{"formula": "amorphous phase of In-Ga-Zn-O with 2:1:2 cation stoichiometry", "case": "In atom (bonded to 6 O at 2.07 to 2.63 Å), defect-free quenched configuration #6", "xc": "HSE06 on r2SCAN geometries", "remark": "such values missed their lab check, which had only other elements; a learned potential made the glass", "quadrupole coupling C_Q of ¹¹⁵In [MHz]": -111}
{"formula": "a-In-Ga-O (cation ratio In:Ga = 2:1)", "case": "In atom (bonded to 5 O; to 4 O without the defect; 3.97 Å from the defect) at an O vacancy with one H 4.4 Å away (charge +1; as H on metal; the missing O was bonded to 1 In and 2 Ga; the metals nearest to the vacant site are Ga at 2.1 Å, Ga at 2.5 Å, In at 2.7 Å, In at 3.1 Å and Ga at 3.2 Å)", "xc": "LAK on r2SCAN geometries", "remark": "such values missed their lab check, which had only other elements; a learned potential made the glass", "quadrupole coupling C_Q of ¹¹⁵In [MHz]": -338}
{"formula": "amorphous phase of In-Ga-Zn-O with 4:2:3 cation stoichiometry", "case": "In atom (bonded to 5 O; 2.78 Å from the defect) at an O vacancy with one H 2.7 Å away (charge -1; as H on metal; the missing O was bonded to 1 In, 1 Ga and 1 Zn; the metals nearest to the vacant site are Zn at 1.8 Å, In at 1.8 Å, In at 2.8 Å, In at 2.9 Å and Ga at 3.1 Å)", "xc": "HSE06 on r2SCAN geometries", "remark": "such values missed their lab check, which had only other elements; a learned potential made the glass; metals trap two of the electrons, and in HSE06 such forms are almost never as stable as charge +1", "quadrupole coupling C_Q of ¹¹⁵In [MHz]": 371}
{"formula": "a-In-Zn-O (cation ratio In:Zn = 1:2)", "case": "In atom (bonded to 6 O; 3.06 Å from the defect) at interstitial H (charge -1; as a hydroxyl; nearest metals Zn at 2.4 Å, Zn at 2.5 Å, In at 2.9 Å, Zn at 3.0 Å and In at 3.1 Å)", "xc": "LAK on r2SCAN geometries", "remark": "such values missed their lab check, which had only other elements; a learned potential made the glass; it may ionize in a larger cell; metals trap two of the electrons, and in HSE06 such forms are almost never as stable as charge +1; includes a lasting rearrangement of the glass", "quadrupole coupling C_Q of ¹¹⁵In [MHz]": 143}
{"formula": "amorphous phase of In-Ga-Zn-O with 10:1:1 cation stoichiometry", "case": "In atom (bonded to 6 O; to 5 O without the defect; 2.31 Å from the defect) at interstitial H (charge -1; as a hydroxyl; nearest metals In at 2.3 Å, Zn at 2.4 Å, In at 2.5 Å, In at 2.7 Å and In at 2.9 Å)", "xc": "r2SCAN", "remark": "such values missed their lab check, which had only other elements; a learned potential made the glass; it may ionize in a larger cell; metals trap two of the electrons, and in HSE06 such forms are almost never as stable as charge +1; includes a lasting rearrangement of the glass", "quadrupole coupling C_Q of ¹¹⁵In [MHz]": 370, "field-gradient asymmetry η": 0.38}
{"formula": "a-In2O3", "case": "In atom (with a share of the trapped electrons; neighbours O at 2.11, 2.12, 2.15 and 2.35 Å; nearest metal In at 3.05 Å; 4.42 Å from the defect) at interstitial H (charge -1; as a hydroxyl; nearest metals In at 2.6 Å, In at 2.7 Å, In at 2.8 Å, In at 2.8 Å and In at 2.9 Å)", "xc": "HSE06 on r2SCAN geometries", "remark": "such values missed their lab check, which had only other elements; a learned potential made the glass; metals trap two of the electrons, and in HSE06 such forms are almost never as stable as charge +1; includes a lasting rearrangement of the glass", "quadrupole coupling C_Q of ¹¹⁵In [MHz]": -243, "field-gradient asymmetry η": 0.51}
{"formula": "amorphous phase of In-Ga-Zn-O with 3:1:2 cation stoichiometry", "case": "In atom (neighbours O at 2.11, 2.13, 2.16, 2.22, 2.33 and 2.39 Å; nearest metal Ga at 2.90 Å; 3.64 Å from the defect) at an O vacancy (charge +2; the missing O was bonded to 1 In, 2 Ga and 1 Zn; nearest metals Zn at 2.2 Å, Ga at 2.3 Å, Ga at 2.4 Å, In at 2.5 Å and Zn at 3.4 Å)", "xc": "HSE06 on r2SCAN geometries", "remark": "such values missed their lab check, which had only other elements; a learned potential made the glass; the sign means little, as η is near 1", "quadrupole coupling C_Q of ¹¹⁵In [MHz]": -200, "field-gradient asymmetry η": 0.94}
{"formula": "amorphous phase of In-Ga-Zn-O with 3:1:1 cation stoichiometry", "case": "In atom (bonded to 5 O; 3.52 Å from the defect) at an O vacancy (charge +2; the missing O was bonded to 2 In and 1 Ga; nearest metals Ga at 2.1 Å, In at 2.2 Å, In at 2.3 Å, In at 3.1 Å and Zn at 3.4 Å)", "xc": "r2SCAN", "remark": "such values missed their lab check, which had only other elements; a learned potential made the glass", "quadrupole coupling C_Q of ¹¹⁵In [MHz]": -241, "field-gradient asymmetry η": 0.12}
{"formula": "amorphous In-Zn oxide (In:Zn = 2:1)", "case": "In atom (bonded to 6 O; 3.92 Å from the defect) at an O vacancy holding one H (charge +1; as H on metal; the missing O was bonded to 3 In and 1 Zn; nearest metals In at 2.1 Å, Zn at 2.4 Å, In at 2.6 Å, In at 2.7 Å and In at 3.0 Å)", "xc": "r2SCAN", "remark": "such values missed their lab check, which had only other elements; a learned potential made the glass; includes a lasting rearrangement of the glass", "quadrupole coupling C_Q of ¹¹⁵In [MHz]": -152, "field-gradient asymmetry η": 0.66}
{"formula": "a-In-Ga-O (cation ratio In:Ga = 1:2)", "case": "In atom (bonded to 5 O; 3.76 Å from the defect) at an O vacancy holding one H (charge -1; as H on metal; the missing O was bonded to 3 In and 1 Ga; nearest metals Ga at 1.8 Å, In at 2.2 Å, In at 2.4 Å, In at 2.7 Å and Ga at 2.8 Å)", "xc": "LAK on r2SCAN geometries", "remark": "such values missed their lab check, which had only other elements; a learned potential made the glass; metals trap two of the electrons, and in HSE06 such forms are almost never as stable as charge +1; includes a lasting rearrangement of the glass", "quadrupole coupling C_Q of ¹¹⁵In [MHz]": -229}
{"formula": "amorphous In-Ga oxide (In:Ga = 1:5)", "case": "In atom (bonded to 5 O at 2.06 to 2.18 Å), defect-free, quenched sample 3", "xc": "r2SCAN", "remark": "such values missed their lab check, which had only other elements; a learned potential made the glass", "quadrupole coupling C_Q of ¹¹⁵In [MHz]": 254, "field-gradient asymmetry η": 0.73}
{"formula": "amorphous phase of In-Ga-Zn-O with 2:3:1 cation stoichiometry", "case": "In atom (bonded to 6 O; to 5 O without the defect; 3.79 Å from the defect) at interstitial H (charge -1; as H on metal; nearest metals In at 1.7 Å, In at 3.0 Å, Ga at 3.1 Å, Ga at 3.3 Å and Ga at 3.6 Å)", "xc": "LAK on r2SCAN geometries", "remark": "such values missed their lab check, which had only other elements; a learned potential made the glass; usually not the lowest form at this charge", "quadrupole coupling C_Q of ¹¹⁵In [MHz]": -314}